First-principles data

| crystal | space group | method | result |
|---|---|---|---|
| LiFe3Co3AsP3 | No. 187 | r2SCAN meta-GGA | net magnetic moment 0.00 μB per atom |
| Fe3Ni13 | No. 187 | r2SCAN meta-GGA | formation energy -0.08 eV per atom |